Calculated properties

| crystal | space group | theory | result |
|---|---|---|---|
| BaAg2CrSe4 | I222 | r2SCAN+rVV10 | Ag 4d projected DOS at the Fermi level (states/eV per Ag atom) 0.025; Ba 5d projected DOS at the Fermi level (states/eV per Ba atom) 0.038; Cr 3d projected DOS at the Fermi level (states/eV per Cr atom) 0.50; Se 4p projected DOS at the Fermi level (states/eV per Se atom) 0.13 |
| alpha-Al3Dy | - | DFT (r2SCAN) | Dy 5d projected DOS at the Fermi level (states/eV per Dy atom) 0.32; Al 3p projected DOS at the Fermi level (states/eV per Al atom) 0.15 |
| Ca5In2 intermetallic | R-3m | DFT (r2SCAN) | Ca 3d projected DOS at the Fermi level (states/eV per Ca atom) 0.10; In 5s projected DOS at the Fermi level (states/eV per In atom) 0.001; In 5p projected DOS at the Fermi level (states/eV per In atom) 0.22 |
| Sr2CaPt4Ge3 | P-4m2 | DFT (r2SCAN) | Sr 4d projected DOS at the Fermi level (states/eV per Sr atom) 0.44; Ca 3d projected DOS at the Fermi level (states/eV per Ca atom) 0.34; Pt 5d projected DOS at the Fermi level (states/eV per Pt atom) 0.36; Ge 4s projected DOS at the Fermi level (states/eV per Ge atom) 0.044; Ge 4p projected DOS at the Fermi level (states/eV per Ge atom) 0.63 |